Computed values

When the reaction [C6H5O]* + Ru(tmm)(CO)3 → [C6H5O]Ru(tmm)(CO)2* + CO (Ru(tmm)(CO)3 = tricarbonyl(trimethylenemethane)ruthenium) at a full inhibitor layer of phenol (bound by phenol + OH* → C6H5O* + H2O; 4.1 per nm²), less one molecule per cell, on non-crystalline SiO₂ with 4.1 surface OH groups per square nanometer (supercell area 1.45 nm², p_gas = 10 Pa) is calculated with transition-state theory on rev-vdW-DF2//r2SCAN+rVV10 (remark: not checked against measurements; from a constrained structure, not a true saddle; one patch of a glass that a learned potential made; the slab has a lower form; with estimated vibrations), the Arrhenius activation energy of the reaction from the adsorbed state at 250 °C is 2.53 eV, the log10 of the first-order rate constant for reaction of the adsorbed species, in s⁻¹, at 250 °C is -12.5, the decadic logarithm of the reverse reaction rate constant, k in s⁻¹, at 250 °C is 11.2 and the log10 of the reactive sticking coefficient at 250 °C is -25.9.

We ran transition-state theory on rev-vdW-DF2//r2SCAN+rVV10 on the reaction [C5H4N]* + Ru(chd)(CO)3 → [C5H4N]Ru(chd)(CO)2* + CO (Ru(chd)(CO)3 = tricarbonyl(1,3-cyclohexadiene)ruthenium) at a full inhibitor layer of pyridine (bound by pyridine → C5H4N* + ½ H2; 4.7 per nm²) on clean Cu(111) (supercell area 1.48 nm², p_gas = 10 Pa) (remark: not checked against measurements; a surface atom is drawn up, over an unknown barrier; from a constrained structure, not a true saddle; with estimated vibrations) and found that its Arrhenius activation energy of the reaction from the adsorbed state at 250 °C is 3.25 eV, its log10 of the first-order rate constant for reaction of the adsorbed species, in s⁻¹, at 250 °C is -17.3 and its log10 of the reactive sticking coefficient at 250 °C is -32.9.

When the reaction O-H* + LaCp3 → O-La(C5H5)2* + CpH (LaCp3 = tris(cyclopentadienyl)lanthanum) at a full inhibitor layer of (dimethylamino)trimethylsilane (bound by SiMe3(NMe2) + H* → SiC3H9* + C2H7N; 2.5 per nm²) on non-crystalline HfO₂ with 6.7 surface OH groups per square nanometer (supercell area 1.19 nm², p_gas = 10 Pa) is calculated with transition-state theory on r2SCAN+rVV10 (remark: not checked against measurements; one patch of a glass that a learned potential made; with estimated vibrations), the Arrhenius activation energy of the reaction from the adsorbed state at 250 °C is 2.01 eV, the log10 of the prefactor of the reaction from the adsorbed state in s⁻¹ at 250 °C is 11.5, the log10 of the first-order rate constant for reaction of the adsorbed species, in s⁻¹, at 250 °C is -7.9, the decadic logarithm of the reverse reaction rate constant, k in s⁻¹, at 250 °C is 8.5 and the log10 of the reactive sticking coefficient at 250 °C is -15.6.

We ran transition-state theory on rev-vdW-DF2//r2SCAN+rVV10 on the reaction Ru(EtCp)2 → C14H17Ru* + H* (by C-H scission; Ru(EtCp)2 = bis(ethylcyclopentadienyl)ruthenium) at a full inhibitor layer of octylphosphonic acid (bound by OctPO3H2 → PC8H18O3* + ½ H2; 5.7 per nm²), less one molecule per cell, on clean Ru(0001) (supercell area 1.57 nm², p_gas = 10 Pa) (remark: not checked against measurements; from a constrained structure, not a true saddle; the reference layer relaxed to a lower form; with estimated vibrations) and found that its Arrhenius activation energy of the reaction from the adsorbed state at 250 °C is 3.56 eV, its log10 of the first-order rate constant for reaction of the adsorbed species, in s⁻¹, at 250 °C is -21.4 and its log10 of the reactive sticking coefficient at 250 °C is -34.9.